tetragonal YPt₃Sb (I4mm)
functional: r2SCAN
interband contribution to ε2 at 0.5 eV: 26
interband contribution to ε2 at 0.75 eV: 31
interband contribution to ε2 at 1 eV: 22
interband contribution to ε2 at 1.25 eV: 24
interband contribution to ε2 at 1.5 eV: 32
interband contribution to ε2 at 2 eV: 20

orthorhombic ZrB (Pnma)
functional: r2SCAN
interband contribution to ε2 at 0.5 eV: 21
interband contribution to ε2 at 0.75 eV: 15
interband contribution to ε2 at 1 eV: 14
interband contribution to ε2 at 1.25 eV: 15
interband contribution to ε2 at 1.5 eV: 13
interband contribution to ε2 at 2 eV: 14

Mg2PdIn8 (P4/mmm)
functional: r2SCAN
interband contribution to ε2 at 3 eV: 5.5
interband contribution to ε2 at 5 eV: 2.1

triclinic Ti₂Ta₄Nb (P1̄)
functional: r2SCAN
interband contribution to ε2 at 3 eV: 15
interband contribution to ε2 at 5 eV: 16